Compound & Space group & Case & Theory & Remark & Result \\
\hline
cubic NbMnNiAl & No. 216 & in the NbMnIrAl lattice & r2SCAN & - & mean nearest-neighbour (NN) spacing 2.636 Å; mean Ni-site bond distance (CN = 8) 2.636 Å \\
tetragonal La$_4$InSnGe$_4$ & No. 83 & - & SCAN & doubtful: it includes the strain energy of another functional's geometry & E$_f$ -0.89 eV/atom \\